Computed values

We ran rev-vdW-DF2 on the surface reaction Al(CH₃)₂BrCl* + ZrBr₃* → Zr(CH₃)Br₃* + Al(CH₃)BrCl* on Al-terminated D0_23-ZrAl₃(110) (remark: further bonds break past the saddle) and found that its Al-C distance in the transition state (breaking bond) is 2.36 Å, its C-Zr distance in the transition state (forming bond) is 2.86 Å, its magnitude of the transition state's imaginary frequency (rigid slab) is 202 cm-1, its net Bader charge on the adsorbate in the transition state is -1.59 e and its zero-point correction to the forward barrier is -0.05 eV. When the reaction Al(C2H5)3* → Al(C2H5)2* + C2H5* on Al-terminated RuAl(100) precovered with 5.6 Cl per nm² (1.07 nm² cell) is calculated with rev-vdW-DF2 (remark: the search may have missed a lower arrangement of the layer), the Al-C distance in the transition state (breaking bond) is 3.42 Å, the magnitude of the transition state's imaginary frequency (rigid slab) is 64 cm-1, the net Bader charge on the adsorbate in the transition state is 0.09 e and the zero-point correction to the forward barrier is -0.03 eV. When the reaction Al(CH3CH(CH2)CH3)(Me-amd)* → Al(Me-amd)* + CH3CH(CH2)CH3* on Al/Cu-terminated η2-CuAl(001) (axes b < c < a) (Me-amd: N,N'-dimethylacetamidinate) is calculated with rev-vdW-DF2 (remark: a much lower path may exist), the Al-C distance in the transition state (breaking bond) is 3.07 Å, the magnitude of the transition state's imaginary frequency (rigid slab) is 42 cm-1, the net Bader charge on the adsorbate in the transition state is 0.17 e and the zero-point correction to the forward barrier is -0.05 eV. We ran rev-vdW-DF2 on Al(CH₃)₃* → Al(CH₃)₂* + CH₃* over RhAl(110) terminated by Al and Rh, Cl precoverage 5.9 nm⁻² (surface cell area 1.01 nm²) (remark: the layer rearranges into a higher form than its reference, and a lower one may exist) and found that its Al-C distance in the transition state (breaking bond) is 2.48 Å, its magnitude of the transition state's imaginary frequency (rigid slab) is 45 cm-1, its net Bader charge on the adsorbate in the transition state is 0.41 e and its zero-point correction to the forward barrier is -0.02 eV. We ran rev-vdW-DF2 on the elementary step Al(CH₃)₂Cl* ⟶ Al(CH₃)Cl* + CH₃* on Al₃Ta(110) (Al termination) precovered with 8.6 CH₃O/nm² (surface cell area 1.4 nm²) (remark: the layer has a lower arrangement that the search missed; the surface itself rearranges; the layer rearranges into a higher form than its reference, and a lower one may exist) and found that its Al-C distance in the transition state (breaking bond) is 2.38 Å, its magnitude of the transition state's imaginary frequency (rigid slab) is 354 cm-1, its net Bader charge on the adsorbate in the transition state is 0.06 e and its zero-point correction to the forward barrier is 0.00 eV. When EtCp ligand dissociation, Al(CH₃CH(CH₂)CH₃)2(EtCp)* → Al(CH₃CH(CH₂)CH₃)2* + (EtCp)*, on the Al-terminated Ni₂Al₃(10-11) surface is calculated with rev-vdW-DF2, the Al-C distance in the transition state (breaking bond) is 2.64 Å, the magnitude of the transition state's imaginary frequency (rigid slab) is 57 cm-1, the net Bader charge on the adsorbate in the transition state is -1.81 e and the zero-point correction to the forward barrier is 0.02 eV. We ran rev-vdW-DF2 on the surface reaction Al(CH₃)₂Cl₂* + NiCl* ⟶ Al(CH₃)Cl₂* + Ni(CH₃)Cl* on the Al-terminated NiAl(100) slab (remark: the saddle is only one stage's, and another may be higher; DFT didn't follow the whole path) and found that its Al-C distance in the transition state (breaking bond) is 1.97 Å, its C-Ni distance in the transition state (forming bond) is 2.83 Å, its magnitude of the transition state's imaginary frequency (rigid slab) is 38 cm-1, its net Bader charge on the adsorbate in the transition state is -2.63 e and its zero-point correction to the forward barrier is -0.02 eV. We ran rev-vdW-DF2 on the reaction Al(C2H5)3* → Al(C2H5)2* + C2H5* on Al-terminated γ-TiAl(110) precovered with 6.6 C2H5 per nm² (surface cell area 1.37 nm²) (remark: the barrier may be too high, as the path starts above the reactants' lowest state; the saddle has no imaginary mode on a rigid slab; the surface itself rearranges; the layer rearranges into a higher form than its reference, and a lower one may exist; may include a further rebuilding of the surface) and found that its Al-C distance in the transition state (breaking bond) is 2.56 Å, its net Bader charge on the adsorbate in the transition state is -0.77 e and its zero-point correction to the forward barrier is 0.07 eV.